Simulation summary

| Formula | Space group | Method | ΔEf [eV atom⁻¹] |
|---|---|---|---|
| ordered Hf0.5Ti1.5P | I4mm | SevenNet-0 (machine-learned potential) | -1.13 |
| zirconium titanium gallium antimonide (Zr3Ti3GaSb2) | P-62m | DFT (r2SCAN) | -0.73 |